DFT results

r2SCAN+rVV10 gives the NaTaO3(010)/Mo(110) interface an equilibrium interfacial distance d0 of 2.35 Å.